Calculated properties

When rhombohedral intermetallic Ta₂Mo₃Ni in R3̄m, No. 166 is calculated with r²SCAN, the formation enthalpy is 0.01 eV per atom.

We ran HSE06+BSE on hexagonal cesium sodium lanthanum oxide CsNaLa₂O₄ in P6̄m2, No. 187 and found that its index of refraction n at a wavelength of 589 nm accounting for electron-hole attraction is 2.087.

When tetragonal Al1 Ge2 Sb1 in I4̄2d, No. 122 ((001) in-plane biaxial strain of +1.6%, no out-of-plane cell relaxation) is calculated with PBEsol, the lowest zone-centre optic mode frequency (negative when imaginary) is 60.98 cm^-1.

When orthorhombic lanthanum zinc aluminum silicide LaZnAl₂Si in Fmm2, No. 42 is calculated with r²SCAN, the a is 5.996 angstrom, the b-axis lattice constant is 6.005 angstrom, the unit-cell parameter c is 10.76 angstrom, the crystal density is 4.907 g cm⁻³, the average nearest-neighbor distance ⟨dNN⟩ is 2.641 angstrom and the average nearest-neighbor distance around Si (CN = 5) is 2.579 angstrom.

When Li2AlRhO4 in P2/m is calculated with LDA, the lowest zone-centre optic mode frequency (negative when imaginary) is 203.3 cm^-1.

We ran PBEsol on tetragonal Ge5 Si1 in I4̄m2, No. 119 (+0.8% biaxial strain parallel to (001)) and found that its strain energy per atom is 1.171 meV atom⁻¹ and its average in-plane stress (tensile positive) is 1.044 GPa.

We ran r²SCAN on orthorhombic ordered Cs₀.₇₅Rb₀.₂₅I in Cmmm, No. 65 and found that its hole conductivity effective mass (directional harmonic mean) is 1.310 m₀.

When MgRuCuSn in F-43m is calculated with HSE06, the lowest zone-centre optic mode frequency (negative when imaginary) is 117.3 cm^-1.